Calculated properties

Task: estimate the hybrid DFT (HSE06) result for P at the In site near the interface of pseudomorphic In0.5Ga0.5As on an InP(001) substrate (1.0 Å deep in InP from interface 1, site coordinated by 2 As and 2 P) (remark: one site in one model; one charge is only metastable; this method missed its lab check; includes rebonding).
Answer: E_T,vert(-1→0) − E_V(In0.5Ga0.5As) 0.77 eV, ionic relaxation energy in charge state 0 after a vertical transition from charge state -1 0.43 eV and mass-weighted structural difference between the equilibrium geometries in charge states 0 and -1 10.4 amu^½ Å